Simulation summary

[BEEF-vdW] Cu2HgSnTe4 (space group C2): energy relative to the I-42m ordering = 3.355 meV atom⁻¹